Computed values

When InSnPS6 in No. 146 is calculated with LAK (remark: doubtful: it includes the strain energy of another functional's geometry), the E_f is -0.32 eV atom⁻¹.
When Ga5AlP3As3 in P3m1 is calculated with PET-OMAD-S (machine-learned potential), the E_f is -0.38 eV atom⁻¹.